Calculations on YVB4 (Pbam) with r2SCAN yield a shortest B–B distance of 1.76 Å, a d$_{NN}$(V–B) of 2.28 Å and a d$_{NN}$(Y–B) of 2.63 Å.
With r2SCAN, we obtain for ordered Ba$_{0.5}$Ca$_{0.5}$La (P4mm) a shortest La–La distance of 3.67 Å, a shortest Ba–Ba distance of 3.92 Å and a shortest Ca–Ca distance of 3.92 Å.
Calculations on Co$_2$Ga$_5$Sr (Immm) with r2SCAN yield a d$_{NN}$(Co–Ga) of 2.25 Å and a d$_{NN}$(Sr–Ga) of 3.36 Å.
Calculations on CIn$_2$La$_6$O (Fm-3m) with r2SCAN yield a d$_{NN}$(La–C) of 2.57 Å, a d$_{NN}$(La–O) of 2.60 Å and a d$_{NN}$(La–In) of 3.66 Å.
Calculations on samarium(III) telluride (Pnma) with r2SCAN+rVV10 yield a d$_{NN}$(Sm–Te) of 3.14 Å.
With r2SCAN, we obtain for Fe2ZrGe (Fm-3m) a d$_{NN}$(Fe–Ge) of 2.64 Å and a d$_{NN}$(Fe–Zr) of 2.64 Å.
Calculations on SrZn2P2 (I4/mmm) with r2SCAN yield a d$_{NN}$(Zn–P) of 2.46 Å and a d$_{NN}$(Sr–P) of 3.29 Å.
With r2SCAN+rVV10, we obtain for C$_{13}$H$_{17}$NO$_3$ (P-1) a d$_{NN}$(H–N) of 1.06 Å, a d$_{NN}$(C–H) of 1.08 Å, a d$_{NN}$(C–O) of 1.27 Å and a shortest C–C distance of 1.34 Å.
With r2SCAN+rVV10, we obtain for C$_8$H$_{14}$Cl$_4$O$_5$Sn$_2$ (P-1) a d$_{NN}$(H–C) of 1.08 Å, a d$_{NN}$(C–O) of 1.24 Å, a d$_{NN}$(C–Cl) of 1.77 Å and a d$_{NN}$(Sn–O) of 2.05 Å.
With r2SCAN, we obtain for RhRuSi$_2$Y (I-4m2) a d$_{NN}$(Rh–Si) of 2.37 Å, a d$_{NN}$(Ru–Si) of 2.37 Å and a d$_{NN}$(Y–Si) of 3.16 Å.
Calculations on C$_{17}$H$_{13}$N$_3$O (P-1) with r2SCAN+rVV10 yield a d$_{NN}$(H–N) of 1.02 Å, a d$_{NN}$(C–H) of 1.08 Å, a d$_{NN}$(C–N) of 1.16 Å, a d$_{NN}$(C–O) of 1.33 Å and a shortest C–C distance of 1.36 Å.
Calculations on Cs$_3$Sb$_2$Sc (Ibam) with r2SCAN+rVV10 yield a d$_{NN}$(Sc–Sb) of 2.89 Å, a shortest Cs–Cs distance of 3.75 Å and a d$_{NN}$(Cs–Sb) of 3.78 Å.